Relaxed structures from a DFT study of Sn on S's site in Ge4Se3S (P-1)

They can include metastable forms and reference structures, such as a clean host or a free molecule. Learned potentials proposed many of the starting structures, and made any amorphous part.

A periodic cell (Ge32S7Se24Sn, charge +2), relaxed in r2SCAN+rVV10:
64
Lattice="-11.7588 0.0165 -0.0215 3.5389 -2.9523 -10.8487 -3.7098 -11.5476 0.0072" pbc="T T T"
Ge -11.809 -13.416 -9.515
Ge -5.914 -13.401 -9.539
Ge -9.313 -10.584 -9.483
Ge -6.994 -7.592 -9.531
Ge -1.01 -7.639 -9.508
Ge 1.264 -4.734 -9.513
Ge -3.405 -10.633 -9.406
Ge -4.614 -4.724 -9.39
Se -9.454 -8.015 -9.334
Se -7.134 -5.095 -9.258
Se -8.43 -13.758 -9.225
Se -2.559 -13.771 -9.208
Se -5.944 -10.864 -9.244
Se -0.076 -10.903 -9.208
Se -1.23 -5.109 -9.209
Se -3.502 -8.065 -9.122
S -8.877 -10.908 -7.093
S -10.019 -5.166 -7.135
S -2.978 -10.91 -7.043
Se -6.568 -7.955 -6.998
Se -0.63 -8 -7.012
S -4.229 -5.035 -7.026
Se -7.68 -2.202 -6.995
Se -1.795 -2.168 -7.032
Ge -9.894 -7.581 -6.833
Ge -7.645 -4.726 -6.79
Ge -8.837 -13.313 -6.713
Ge -2.969 -13.331 -6.689
Ge -6.491 -10.559 -6.746
Ge -12.339 -10.544 -6.725
Ge -1.791 -4.692 -6.714
Ge -4.112 -7.382 -6.48
Ge 0.392 -4.334 -4.67
Ge -7.758 -7.078 -4.611
Ge -6.854 -12.647 -4.144
Ge -4.366 -9.762 -4.125
Ge -10.226 -9.727 -4.142
Ge -2.112 -7.047 -4.129
Ge -5.556 -3.912 -3.971
Se -4.32 -12.277 -3.883
S -7.822 -9.382 -3.882
Se -11.395 -6.693 -3.927
Se -5.355 -6.475 -3.901
S -3.14 -3.531 -3.864
Ge -8.877 -1.157 -3.935
Se -10.164 -12.266 -3.758
S -1.989 -9.418 -3.76
Sn -9.007 -3.91 -3.504
Se -11.625 -3.594 -1.975
Se -8.43 -6.175 -1.926
Se -4.879 -9.352 -1.648
Se -10.74 -9.298 -1.645
Se -2.488 -6.44 -1.643
Ge -2.465 -3.901 -1.56
Se -3.53 -0.58 -1.628
Ge -7.407 -9.587 -1.49
Se -9.423 -0.631 -1.547
Ge -13.266 -9.643 -1.392
Ge -10.883 -6.742 -1.397
Se -5.74 -3.55 -1.435
Ge -0.149 -1.143 -1.409
Ge -4.98 -6.846 -1.346
Ge -5.983 -1.002 -1.227
Ge -8.06 -4.047 -0.453

A periodic cell (Ge32S7Se24Sn, charge +1, atomic moments summing to 0.6 μB), relaxed in r2SCAN+rVV10 with forces of up to 0.11 eV/Å left:
64
Lattice="-11.7588 0.0165 -0.0215 3.5389 -2.9523 -10.8487 -3.7098 -11.5476 0.0072" pbc="T T T"
Ge -11.792 -13.455 -9.548
Ge -5.889 -13.437 -9.527
Ge -9.329 -10.596 -9.48
Ge -6.952 -7.684 -9.548
Ge -1.03 -7.69 -9.465
Ge -4.548 -4.801 -9.469
Ge 1.346 -4.822 -9.452
Ge -3.426 -10.605 -9.404
Se -8.398 -13.812 -9.259
Se -9.45 -8.054 -9.292
Se -7.065 -5.15 -9.327
Se -2.519 -13.839 -9.212
Se -5.958 -10.908 -9.203
Se -0.085 -10.947 -9.202
Se -3.541 -8.059 -9.178
Se -1.157 -5.158 -9.185
S -8.888 -10.945 -7.096
S -9.93 -5.201 -7.103
S -4.157 -5.121 -7.097
S -2.993 -10.934 -7.035
Se -6.568 -7.966 -7.037
Se -0.628 -8.033 -6.967
Se -7.625 -2.267 -7.046
Se -1.768 -2.213 -7.025
Ge -8.808 -13.358 -6.751
Ge -9.857 -7.617 -6.769
Ge -7.531 -4.823 -6.838
Ge -2.954 -13.354 -6.706
Ge -12.371 -10.572 -6.717
Ge -6.519 -10.532 -6.723
Ge -4.071 -7.506 -6.685
Ge -1.734 -4.744 -6.684
Ge 0.403 -4.187 -4.493
Ge -6.841 -12.669 -4.183
Ge -12.563 -12.522 -4.201
Ge -10.201 -9.658 -4.139
Ge -4.382 -9.717 -4.141
Ge -2.043 -6.982 -4.148
Ge -7.913 -6.795 -4.023
Se -4.314 -12.251 -3.89
Se -11.293 -6.612 -3.873
Ge -5.579 -3.901 -3.924
S -3.139 -3.543 -3.863
Se -10.119 -12.192 -3.819
S -2.003 -9.359 -3.777
S -7.844 -9.245 -3.81
Se -5.413 -6.42 -3.81
Sn -8.845 -3.644 -3.708
Se -11.718 -3.602 -1.945
Se -2.455 -6.428 -1.654
Se -9.417 -0.655 -1.728
Se -3.533 -0.622 -1.67
Se -10.777 -9.326 -1.64
Se -4.895 -9.323 -1.645
Se -8.302 -6.514 -1.517
Ge -2.497 -3.893 -1.535
Ge -13.297 -9.679 -1.421
Ge -7.41 -9.638 -1.435
Se -5.767 -3.541 -1.435
Ge -0.132 -1.136 -1.428
Ge -10.853 -6.791 -1.324
Ge -4.942 -6.816 -1.295
Ge -6 -0.973 -1.284
Ge -8.192 -4.025 -0.982

A periodic cell (Ge32S7Se24Sn, charge +1, atomic moments summing to 0.6 μB), relaxed in r2SCAN+rVV10 with forces of up to 0.13 eV/Å left:
64
Lattice="-11.7588 0.0165 -0.0215 3.5389 -2.9523 -10.8487 -3.7098 -11.5476 0.0072" pbc="T T T"
Ge -11.782 -13.42 -9.56
Ge -6.956 -7.644 -9.559
Ge -5.883 -13.42 -9.535
Ge -9.335 -10.566 -9.472
Ge -1.037 -7.656 -9.497
Ge -4.551 -4.782 -9.47
Ge 1.34 -4.79 -9.462
Ge -3.43 -10.583 -9.409
Se -8.391 -13.795 -9.262
Se -9.448 -8.024 -9.279
Se -7.069 -5.117 -9.32
Se -2.511 -13.807 -9.221
Se -5.963 -10.894 -9.203
Se -0.092 -10.92 -9.204
Se -3.55 -8.033 -9.202
Se -1.166 -5.131 -9.196
S -8.879 -10.922 -7.098
Se -6.568 -7.947 -7.05
S -9.942 -5.155 -7.113
S -4.146 -5.104 -7.097
Se -7.625 -2.232 -7.055
S -2.992 -10.904 -7.043
Se -0.643 -7.998 -6.99
Se -1.76 -2.201 -7.033
Ge -8.806 -13.336 -6.757
Ge -9.879 -7.563 -6.766
Ge -7.549 -4.785 -6.836
Ge -2.946 -13.329 -6.715
Ge -12.373 -10.54 -6.72
Ge -6.508 -10.508 -6.724
Ge -4.068 -7.485 -6.705
Ge -1.721 -4.729 -6.693
Ge 0.299 -4.149 -4.358
Ge -6.847 -12.675 -4.187
Ge -12.536 -12.526 -4.249
Ge -4.406 -9.717 -4.164
Ge -10.219 -9.647 -4.153
Ge -2.081 -6.968 -4.145
Ge -7.94 -6.782 -4.007
Ge -5.592 -3.897 -3.958
Se -4.31 -12.256 -3.897
Se -11.337 -6.589 -3.855
S -3.162 -3.544 -3.85
Se -10.11 -12.179 -3.836
S -2.03 -9.347 -3.8
S -7.868 -9.223 -3.821
Se -5.442 -6.421 -3.823
Sn -8.894 -3.649 -3.714
Se -11.798 -3.582 -1.843
Se -9.44 -0.669 -1.762
Se -10.794 -9.329 -1.655
Se -4.905 -9.32 -1.664
Se -2.5 -6.42 -1.654
Se -3.549 -0.623 -1.679
Ge -13.314 -9.692 -1.456
Se -8.341 -6.523 -1.508
Ge -2.578 -3.88 -1.501
Se -5.816 -3.544 -1.462
Ge -7.416 -9.639 -1.442
Ge -0.167 -1.095 -1.426
Ge -10.894 -6.813 -1.313
Ge -4.978 -6.814 -1.306
Ge -6.019 -0.977 -1.289
Ge -8.238 -4.04 -0.975

A periodic cell (Ge32S7Se24Sn), relaxed in r2SCAN+rVV10 with forces of up to 0.10 eV/Å left:
64
Lattice="-11.7588 0.0165 -0.0215 3.5389 -2.9523 -10.8487 -3.7098 -11.5476 0.0072" pbc="T T T"
Ge -6.96 -7.697 -9.567
Ge -11.776 -13.46 -9.495
Ge -5.917 -13.413 -9.541
Ge -9.33 -10.618 -9.464
Ge -1.067 -7.625 -9.467
Ge -4.572 -4.8 -9.469
Ge 1.291 -4.773 -9.472
Ge -3.428 -10.536 -9.38
Se -8.417 -13.792 -9.253
Se -9.465 -8.076 -9.283
Se -7.097 -5.158 -9.311
Se -2.522 -13.821 -9.155
Se -0.081 -10.956 -9.19
Se -5.965 -10.882 -9.192
Se -3.558 -7.999 -9.132
Se -1.183 -5.104 -9.111
S -8.885 -10.934 -7.077
S -9.829 -5.286 -7.104
S -4.335 -5.074 -7.069
S -3.005 -10.894 -7.01
Se -6.582 -7.971 -7.027
Se -0.631 -7.991 -6.989
Se -7.604 -2.29 -7.002
Se -1.788 -2.154 -7.012
Ge -9.854 -7.731 -6.764
Ge -7.344 -4.843 -6.802
Ge -8.801 -13.351 -6.738
Ge -2.996 -13.301 -6.659
Ge -12.373 -10.535 -6.676
Ge -6.513 -10.524 -6.706
Ge -4.126 -7.446 -6.629
Ge -1.803 -4.673 -6.592
Ge 0.657 -4.459 -5.165
Ge -6.832 -12.672 -4.185
Ge -12.764 -12.456 -4.161
Ge -10.246 -9.734 -4.138
Ge -4.433 -9.708 -4.104
Ge -2.061 -6.924 -4.14
Ge -7.936 -6.824 -3.977
Se -11.278 -6.662 -3.952
Ge -5.477 -3.938 -4.015
S -3.04 -3.559 -3.901
Se -10.227 -12.266 -3.816
Se -4.329 -12.247 -3.84
S -7.879 -9.294 -3.787
S -2.057 -9.292 -3.774
Se -5.397 -6.469 -3.789
Sn -9.193 -3.522 -3.589
Se -11.571 -3.527 -1.895
Se -3.566 -0.68 -1.668
Se -9.475 -0.531 -1.657
Se -10.821 -9.304 -1.644
Se -4.92 -9.328 -1.604
Se -2.41 -6.383 -1.637
Ge -2.365 -3.851 -1.585
Se -8.264 -6.581 -1.478
Se -5.791 -3.588 -1.524
Ge -7.446 -9.691 -1.419
Ge -13.359 -9.572 -1.417
Ge -10.833 -6.772 -1.383
Ge -4.917 -6.796 -1.274
Ge -0.146 -1.102 -1.338
Ge -6.044 -1.042 -1.326
Ge -8.253 -4.084 -1.082

A periodic cell (Ge32S7Se24Sn, charge +1, atomic moments summing to 0.6 μB), relaxed in r2SCAN+rVV10:
64
Lattice="-11.7588 0.0165 -0.0215 3.5389 -2.9523 -10.8487 -3.7098 -11.5476 0.0072" pbc="T T T"
Ge -11.796 -13.437 -9.555
Ge -5.894 -13.43 -9.525
Ge -9.33 -10.584 -9.469
Ge -6.956 -7.675 -9.544
Ge -1.044 -7.681 -9.472
Ge -4.554 -4.793 -9.469
Ge 1.331 -4.805 -9.463
Ge -3.424 -10.594 -9.392
Se -8.402 -13.802 -9.261
Se -9.456 -8.043 -9.282
Se -7.073 -5.143 -9.326
Se -2.527 -13.821 -9.221
Se -5.961 -10.904 -9.195
Se -0.087 -10.934 -9.193
Se -3.549 -8.05 -9.171
Se -1.175 -5.148 -9.2
S -8.89 -10.94 -7.089
S -9.942 -5.18 -7.115
S -4.157 -5.12 -7.096
Se -7.627 -2.254 -7.053
S -2.998 -10.934 -7.025
Se -6.57 -7.96 -7.034
Se -0.633 -8.013 -6.969
Se -1.77 -2.208 -7.023
Ge -8.81 -13.356 -6.754
Ge -9.866 -7.591 -6.764
Ge -7.543 -4.808 -6.842
Ge -2.952 -13.358 -6.713
Ge -12.378 -10.555 -6.709
Ge -6.52 -10.522 -6.719
Ge -4.071 -7.509 -6.684
Ge -1.738 -4.743 -6.696
Ge 0.332 -4.167 -4.415
Ge -12.545 -12.523 -4.236
Ge -3.144 -1.131 -4.188
Ge -10.206 -9.651 -4.136
Ge -4.383 -9.733 -4.142
Ge -2.058 -6.984 -4.144
Ge -7.938 -6.78 -3.994
Se -4.326 -12.266 -3.884
Se -11.315 -6.603 -3.854
Ge -5.593 -3.897 -3.93
Se -10.117 -12.185 -3.817
S -2.004 -9.364 -3.78
S -7.854 -9.225 -3.804
Se -5.441 -6.418 -3.802
S -3.161 -3.545 -3.842
Sn -8.892 -3.641 -3.713
Se -11.773 -3.6 -1.893
Se -9.422 -0.68 -1.751
Se -3.544 -0.622 -1.669
Se -10.79 -9.33 -1.639
Se -4.904 -9.327 -1.647
Se -2.476 -6.442 -1.648
Se -8.323 -6.506 -1.496
Ge -2.546 -3.906 -1.503
Ge -13.306 -9.702 -1.427
Ge -7.416 -9.642 -1.425
Se -5.809 -3.538 -1.44
Ge -0.146 -1.12 -1.42
Ge -10.875 -6.8 -1.307
Ge -4.959 -6.824 -1.289
Ge -6.013 -0.973 -1.271
Ge -8.236 -4.016 -1.006

A periodic cell (Ge32S7Se24Sn, charge +3, atomic moments summing to 0.6 μB), relaxed in r2SCAN+rVV10:
64
Lattice="-11.7588 0.0165 -0.0215 3.5389 -2.9523 -10.8487 -3.7098 -11.5476 0.0072" pbc="T T T"
Ge -5.938 -13.365 -9.583
Ge -1.001 -7.666 -9.556
Ge -7.015 -7.547 -9.623
Ge -11.778 -13.429 -9.496
Ge -9.307 -10.595 -9.461
Ge 1.268 -4.701 -9.55
Ge -3.426 -10.633 -9.424
Ge -4.592 -4.707 -9.361
Se -9.466 -8.019 -9.301
Se -2.546 -13.771 -9.212
Se -8.433 -13.745 -9.202
Se -0.073 -10.921 -9.181
Se -5.961 -10.844 -9.239
Se -7.101 -5.064 -9.184
Se -1.188 -5.132 -9.197
Se -3.491 -8.073 -9.127
S -8.884 -10.893 -7.074
Se -0.619 -8.018 -7.056
S -9.912 -5.233 -7.099
Se -1.797 -2.158 -7.053
S -2.995 -10.924 -7.05
Se -6.561 -7.954 -7.017
S -4.224 -5.032 -6.961
Se -7.661 -2.208 -6.965
Ge -9.862 -7.713 -6.81
Ge -1.785 -4.646 -6.766
Ge -8.841 -13.294 -6.68
Ge -2.985 -13.339 -6.715
Ge -12.365 -10.548 -6.712
Ge -6.492 -10.53 -6.725
Ge -7.503 -4.72 -6.714
Ge -4.137 -7.399 -6.413
Ge 0.496 -4.526 -5.195
Ge -7.744 -7.102 -4.625
Ge -10.216 -9.725 -4.157
Ge -2.116 -7.063 -4.167
Ge -4.35 -9.834 -4.117
Ge -5.408 -3.967 -4.118
Ge -3.095 -1.151 -4.135
Ge -12.681 -12.511 -3.962
Se -11.397 -6.707 -4.032
S -7.818 -9.396 -3.872
Se -5.343 -6.531 -3.904
Se -4.286 -12.353 -3.8
Se -10.214 -12.267 -3.765
S -1.972 -9.437 -3.768
S -3.012 -3.583 -3.833
Sn -9.494 -3.714 -3.251
Se -8.503 -6.059 -2.032
Se -10.729 -9.252 -1.655
Se -2.461 -6.485 -1.666
Se -4.856 -9.387 -1.64
Se -11.64 -3.548 -1.58
Se -3.544 -0.612 -1.629
Ge -7.389 -9.613 -1.478
Ge -10.918 -6.709 -1.468
Ge -2.513 -3.953 -1.493
Se -5.788 -3.556 -1.548
Se -9.428 -0.574 -1.508
Ge -13.25 -9.587 -1.383
Ge -4.957 -6.881 -1.345
Ge -6.008 -1.027 -1.261
Ge -0.159 -1.03 -1.28
Ge -8.017 -4.06 -0.433

A periodic cell (Ge72S17Se54Sn, charge +2), relaxed in r2SCAN+rVV10:
144
Lattice="7.2487 8.5952 -10.8559 7.1351 8.7137 10.8612 10.3895 -8.62 10.8881" pbc="T T T"
S 5.524 6.256 -7.116
Ge 7.906 6.762 -6.746
Ge 10.351 9.731 -6.733
Ge 7.742 4.471 -4.59
Ge 13.421 4.642 -4.108
Ge 12.344 10.44 -4.093
Se 4.059 4.823 -4.031
Ge 9.995 7.617 -4.03
Se 10.142 5.053 -3.894
S 12.382 8.01 -3.764
Se 6.952 5.461 -1.977
Se 4.711 2.242 -1.693
Se 10.57 2.175 -1.65
Se 12.959 5.086 -1.613
Se 11.942 10.885 -1.599
Ge 2.176 1.87 -1.461
Ge 8.033 1.921 -1.49
Ge 4.525 4.819 -1.487
Se 9.624 7.962 -1.494
Ge 13.915 1.862 -1.407
Ge 10.446 4.698 -1.388
Ge 12.89 7.626 -1.403
Ge 11.766 13.419 -1.43
Ge 9.463 10.501 -1.26
Ge 7.332 7.515 -0.404
Ge 6.004 1.069 1.342
Ge 11.866 1.053 1.339
Ge 17.776 1.018 1.422
Ge 8.494 3.813 1.427
Ge 14.358 3.899 1.442
Ge 10.971 6.824 1.353
Ge 16.734 6.811 1.378
Ge 13.301 9.651 1.422
Ge 15.623 12.606 1.364
Se 3.495 0.696 1.634
Se 9.351 0.724 1.619
Se 5.949 3.621 1.592
Se 11.82 3.59 1.642
Se 14.227 6.437 1.635
Se 13.13 12.2 1.595
Se 15.244 0.68 1.652
Se 17.716 3.547 1.718
Se 8.436 6.4 1.676
Se 10.773 9.344 1.675
Se 16.626 9.351 1.691
Se 15.511 15.127 1.664
S 4.06 -2.18 3.833
S 9.827 -2.182 3.794
S 14.763 3.55 3.823
S 3.048 3.561 3.792
S 8.909 3.575 3.798
S 7.81 9.347 3.841
S 13.714 9.292 3.801
Se 10.159 12.227 3.798
Se 12.262 0.726 3.854
Se 18.174 0.671 3.945
Se 6.41 0.774 3.853
Se 11.253 6.473 3.855
Se 17.129 6.462 3.877
Se 16.055 12.216 3.901
Ge 12.23 -1.811 4.138
Ge 8.943 1.147 4.127
Ge 14.782 1.117 4.141
Ge 5.436 3.942 4.089
Ge 11.305 3.92 4.131
Ge 13.784 6.862 4.13
Ge 12.669 12.485 4.063
Ge 6.455 -1.778 4.16
Ge 17.142 3.912 4.205
Ge 7.815 6.963 4.236
Ge 16.087 9.622 4.188
Ge 10.216 9.687 4.154
Ge 14.633 -1.571 5.707
Ge 11.935 -4.053 6.715
Ge 8.711 -1 6.722
Ge 12.359 10.514 6.689
Ge 18.257 10.524 6.732
Ge 11.037 1.809 6.752
Ge 7.585 4.767 6.754
Ge 13.433 4.78 6.768
Ge 19.329 4.765 6.786
Ge 9.89 7.554 6.772
Ge 15.753 7.604 6.768
Ge 21.617 7.572 6.784
Se 8.698 -3.551 7.038
S 11.125 -0.645 7.003
Ge 16.948 1.829 6.967
Se 7.622 2.224 7.019
Se 13.549 2.228 7.025
Se 12.409 7.964 7.015
Se 18.285 7.982 7.03
S 14.766 10.866 6.988
Se 19.409 2.205 7.116
S 9.963 5.132 7.087
S 15.812 5.194 7.1
S 21.705 5.151 7.099
S 20.627 10.925 7.082
Sn 16.541 -0.879 7.457
Se 14.316 -0.639 9.108
Se 11.654 -3.536 9.215
Se 8.19 -0.66 9.202
Se 10.566 2.229 9.247
Se 7.043 5.136 9.228
Se 9.45 8.034 9.247
Se 9.197 -6.426 9.26
Ge 11.712 -1.001 9.3
Se 12.915 5.124 9.26
Se 18.779 5.141 9.256
Se 21.2 8.029 9.274
Se 15.297 8.097 9.265
Se 16.425 2.381 9.368
Ge 9.128 -3.882 9.537
Ge 13.963 1.844 9.523
Ge 8.071 1.866 9.51
Ge 10.395 4.766 9.454
Ge 16.236 4.91 9.476
Ge 6.945 7.67 9.5
Ge 12.798 7.668 9.524
Ge 18.69 7.67 9.534
Ge 14.194 4.045 12.21
Ge 20.106 3.993 12.19
Ge 22.449 6.895 12.201
Ge 12.99 -4.712 12.318
Ge 15.336 -1.718 12.272
Ge 11.896 1.099 12.32
Ge 10.815 6.868 12.316
Ge 16.578 6.896 12.283
Ge 17.735 1.139 12.403
Se 12.846 -2.148 12.472
Se 11.704 3.644 12.521
Se 17.61 3.648 12.528
Se 19.975 6.532 12.517
Se 14.058 6.577 12.52
Se 15.235 0.801 12.574
S 12.316 0.716 14.691
Se 14.609 3.687 14.72
Se 15.73 -2.099 14.753
Ge 12.409 -1.714 14.983
Ge 11.348 4.098 15.015
Ge 17.105 4.123 15.028
Ge 14.677 1.142 15.062
Ge 16.817 1.924 17.633
Se 16.9 -0.625 17.895
S 19.195 2.263 17.923

A periodic cell (Ge72S17Se54Sn, charge +1, atomic moments summing to 0.7 μB), relaxed in r2SCAN+rVV10:
144
Lattice="7.2487 8.5952 -10.8559 7.1351 8.7137 10.8612 10.3895 -8.62 10.8881" pbc="T T T"
S 5.614 6.222 -7.089
Se 7.825 9.273 -6.965
Ge 8.017 6.724 -6.737
Ge 7.577 4.664 -4.05
Se 4.196 4.824 -3.987
Ge 10.053 7.587 -4.05
Se 10.108 5.044 -3.825
S 12.442 7.973 -3.78
Se 4.674 2.196 -1.657
Se 10.581 2.176 -1.626
Se 13.043 5.066 -1.603
Se 9.628 7.919 -1.56
Se 11.903 10.862 -1.616
Se 7.175 4.945 -1.534
Ge 2.152 1.849 -1.447
Ge 8.045 1.863 -1.409
Ge 13.936 1.856 -1.405
Ge 4.613 4.741 -1.399
Ge 12.934 7.605 -1.417
Ge 11.77 13.398 -1.43
Ge 10.532 4.698 -1.324
Ge 9.41 10.477 -1.314
Ge 7.217 7.403 -0.999
Ge 11.904 1.042 1.339
Ge 17.822 1.01 1.415
Ge 6.047 1.058 1.359
Ge 10.915 6.794 1.374
Ge 16.767 6.798 1.386
Ge 13.309 9.639 1.414
Ge 15.686 12.562 1.368
Ge 8.523 3.875 1.466
Ge 14.39 3.895 1.458
Se 3.532 0.685 1.639
Se 9.403 0.685 1.639
Se 14.256 6.43 1.642
Se 13.168 12.186 1.604
Se 15.294 0.668 1.664
Se 17.735 3.54 1.683
Se 5.979 3.595 1.661
Se 11.86 3.573 1.67
Se 8.402 6.423 1.659
Se 10.784 9.33 1.655
Se 16.648 9.338 1.664
Se 15.556 15.108 1.654
S 4.114 -2.215 3.816
S 9.926 -2.23 3.819
S 3.052 3.561 3.794
S 8.944 3.55 3.835
S 14.811 3.55 3.832
Se 5.377 6.506 3.829
S 7.837 9.321 3.785
S 13.743 9.293 3.791
Se 10.199 12.209 3.808
Se 6.455 0.727 3.864
Se 12.319 0.722 3.861
Se 11.29 6.473 3.875
Se 17.153 6.468 3.881
Se 16.051 12.244 3.872
Ge 3.123 1.139 4.129
Ge 8.987 1.123 4.14
Ge 14.835 1.131 4.146
Ge 5.435 3.952 4.134
Ge 13.82 6.867 4.137
Ge 10.221 9.663 4.131
Ge 12.73 12.436 4.087
Ge 6.504 -1.826 4.155
Ge 12.324 -1.799 4.177
Ge 11.33 3.925 4.161
Ge 17.199 3.908 4.197
Ge 7.881 6.914 4.153
Ge 16.117 9.677 4.153
Ge 14.746 -1.591 5.721
Ge 12.043 -4.059 6.72
Ge 8.732 -1.015 6.707
Ge 11.035 1.818 6.735
Ge 7.591 4.761 6.74
Ge 12.383 10.518 6.714
Ge 18.266 10.534 6.749
Ge 6.221 -3.97 6.755
Ge 5.111 1.811 6.753
Ge 16.826 2.075 6.818
Ge 13.449 4.795 6.76
Ge 19.336 4.752 6.792
Ge 9.915 7.556 6.756
Ge 15.765 7.621 6.773
Ge 21.643 7.561 6.788
Se 8.757 -3.57 7.012
S 11.135 -0.638 6.978
Se 7.633 2.209 7.018
Se 13.54 2.239 7.027
Se 12.443 7.961 7.02
Se 18.306 7.991 7.031
Se 19.36 2.211 7.079
S 9.973 5.131 7.079
S 21.714 5.135 7.102
S 15.82 5.223 7.109
S 14.754 10.94 7.074
S 20.65 10.912 7.086
Sn 16.586 -0.543 7.389
Se 14.288 -0.613 9.049
Se 9.215 -6.426 9.245
Se 11.705 -3.531 9.204
Se 8.231 -0.676 9.197
Se 10.567 2.226 9.233
Se 7.048 5.112 9.221
Se 9.459 8.02 9.242
Ge 11.724 -0.984 9.28
Se 16.394 2.417 9.287
Se 12.927 5.113 9.252
Se 18.784 5.142 9.265
Se 15.338 8.042 9.26
Se 21.22 8.023 9.277
Ge 10.403 4.764 9.444
Ge 9.173 -3.878 9.516
Ge 8.077 1.852 9.51
Ge 13.945 1.853 9.531
Ge 16.231 4.931 9.488
Ge 6.955 7.646 9.5
Ge 12.832 7.648 9.527
Ge 18.707 7.666 9.529
Ge 15.362 -1.753 12.21
Ge 14.254 4.012 12.217
Ge 20.146 3.97 12.211
Ge 22.521 6.88 12.246
Ge 13.007 -4.709 12.314
Ge 11.927 1.075 12.307
Ge 17.786 1.082 12.314
Ge 10.85 6.86 12.304
Ge 16.664 6.858 12.307
Se 12.863 -2.157 12.476
Se 15.265 0.769 12.524
Se 11.76 3.623 12.494
Se 17.652 3.618 12.517
Se 14.136 6.546 12.52
Se 20.053 6.512 12.572
S 12.356 0.712 14.678
Se 14.674 3.65 14.719
Ge 12.431 -1.714 14.982
Ge 14.728 1.098 15.016
Ge 11.332 4.061 14.989
Ge 17.178 4.064 15.011
Ge 16.832 1.915 17.622
Se 16.921 -0.632 17.898
S 19.216 2.262 17.929

A periodic cell (Ge72S17Se54Sn, charge -2), relaxed in r2SCAN+rVV10:
144
Lattice="7.2487 8.5952 -10.8559 7.1351 8.7137 10.8612 10.3895 -8.62 10.8881" pbc="T T T"
S 5.402 6.401 -7.031
Ge 7.707 6.941 -6.207
Ge 13.405 4.643 -4.116
Ge 9.935 7.636 -4.057
Ge 7.492 4.71 -4.026
Se 10.011 5.098 -3.83
S 12.39 7.997 -3.804
Se 4.683 2.158 -1.644
Se 10.544 2.203 -1.631
Se 12.961 5.101 -1.623
Se 9.556 7.954 -1.565
Se 11.924 10.867 -1.632
Se 7.126 5.01 -1.535
Ge 2.16 1.827 -1.44
Ge 13.917 1.846 -1.422
Ge 8.011 1.867 -1.446
Ge 12.81 7.652 -1.437
Ge 9.411 10.504 -1.353
Ge 11.786 13.406 -1.438
Ge 4.589 4.692 -1.346
Ge 10.457 4.73 -1.338
Ge 7.035 7.566 -1.326
Ge 15.644 12.68 1.293
Ge 11.945 1.032 1.373
Ge 17.843 1.017 1.358
Ge 6.045 1.053 1.35
Ge 8.518 3.904 1.45
Ge 10.875 6.818 1.365
Ge 16.762 6.816 1.379
Ge 13.3 9.717 1.436
Ge 14.405 3.911 1.463
Se 3.535 0.708 1.605
Se 9.434 0.674 1.637
Se 15.329 0.662 1.64
Se 5.984 3.59 1.641
Se 17.732 3.569 1.614
Se 14.241 6.454 1.643
Se 10.776 9.36 1.643
Se 16.653 9.353 1.62
Se 13.128 12.255 1.617
Se 15.543 15.152 1.562
Se 11.871 3.573 1.665
Se 8.373 6.44 1.666
S 4.118 -2.215 3.752
S 10.003 -2.224 3.815
Se 6.462 0.701 3.847
S 8.948 3.537 3.817
S 14.842 3.535 3.824
S 3.062 3.589 3.769
Se 5.387 6.505 3.812
S 7.84 9.326 3.771
S 13.751 9.345 3.797
Se 10.16 12.256 3.83
Se 16.051 12.289 3.808
Se 12.368 0.694 3.865
Se 18.216 0.796 3.863
Se 11.285 6.485 3.867
Se 17.143 6.493 3.877
Ge 6.483 -1.863 4.101
Ge 8.99 1.105 4.126
Ge 14.906 1.105 4.135
Ge 3.09 1.153 4.096
Ge 11.334 3.929 4.15
Ge 5.437 3.957 4.117
Ge 7.896 6.916 4.143
Ge 13.816 6.919 4.129
Ge 10.221 9.715 4.118
Ge 16.146 9.756 4.107
Ge 12.691 12.717 4.109
Ge 12.438 -1.857 4.163
Ge 17.232 3.888 4.179
Ge 14.318 -1.11 6.682
Ge 8.597 -0.979 6.75
Ge 5.101 1.809 6.724
Ge 10.976 1.793 6.721
Ge 16.906 2.005 6.691
Ge 7.58 4.765 6.696
Ge 13.456 4.766 6.715
Ge 19.364 4.779 6.748
Ge 9.902 7.575 6.705
Ge 12.36 10.545 6.719
Ge 18.223 10.555 6.743
Ge 12.049 -4.018 6.76
Ge 15.749 7.619 6.751
Se 14.534 -3.641 7.039
Se 8.671 -3.542 7.02
Sn 16.941 -0.653 6.954
Se 7.634 2.216 7.001
Se 13.517 2.2 6.987
Se 19.439 2.268 7.03
S 9.959 5.152 7.049
Se 12.424 7.987 7.002
Se 18.289 8.013 7.022
S 10.97 -0.618 7.075
S 15.817 5.214 7.078
S 21.738 5.169 7.084
S 14.724 10.935 7.053
S 20.61 10.93 7.072
Se 9.188 -6.432 9.227
Se 11.595 -3.526 9.241
Se 8.094 -0.654 9.238
Se 13.93 -0.672 9.181
Se 10.555 2.248 9.217
Se 16.416 2.302 9.191
Se 7.062 5.093 9.186
Se 12.922 5.102 9.206
Se 18.795 5.137 9.231
Se 9.49 8.009 9.199
Se 15.332 8.038 9.246
Se 21.22 8.023 9.241
Ge 10.395 4.787 9.428
Ge 16.25 4.827 9.448
Ge 9.098 -3.899 9.524
Ge 11.421 -0.969 9.451
Ge 8.041 1.885 9.516
Ge 13.918 1.865 9.478
Ge 12.829 7.64 9.511
Ge 18.714 7.658 9.529
Ge 7.01 7.604 9.587
Ge 15.374 -1.773 12.169
Ge 14.278 4.001 12.198
Ge 20.147 3.999 12.213
Ge 10.758 6.862 12.22
Ge 12.99 -4.675 12.283
Ge 11.926 1.092 12.274
Ge 17.81 1.07 12.264
Ge 16.73 6.834 12.315
Ge 22.644 6.825 12.348
Se 12.849 -2.132 12.486
Se 15.286 0.755 12.465
Se 11.769 3.632 12.462
Se 17.637 3.627 12.488
Se 14.198 6.531 12.479
Se 20.084 6.521 12.484
S 12.366 0.736 14.647
Se 14.682 3.65 14.704
Ge 12.41 -1.693 14.979
Ge 14.75 1.099 14.962
Ge 11.307 4.097 14.954
Ge 17.209 4.075 14.985
Ge 14.428 -1.01 17.608
Ge 16.854 1.907 17.604
Se 16.937 -0.624 17.919
S 19.23 2.282 17.942
